Calculated properties

Within DFT (LDA), Mg3PAs (Pmm2) (under biaxial strain of -1.5% in the (010) plane) is found to have an energy relative to the unstrained cell of 3.501 meV/atom and a mean in-plane stress, positive in tension of -1.688 GPa.
Ba2YGaTe5 (Cmc21) ([001] axis strained uniaxially by -2.4%) was studied in DFT (LDA), where its energy relative to the unstrained cell equals 1.621 meV/atom and its uniaxial stress, positive in tension equals -0.658 GPa.
Within SevenNet-l3i5 (machine-learned potential), W (-1.5% biaxial (110) strain at constant perpendicular cell length) is found to have an energy relative to the unstrained cell of 16.68 meV/atom and a mean in-plane stress, positive in tension of -11.35 GPa.
A sheet of WSSe (-2% biaxial strain in its plane) was studied in DFT-PBEsol, where its energy relative to the unstrained cell equals 13.16 meV/atom and its mean in-plane stress, positive in tension equals -3.686 N/m.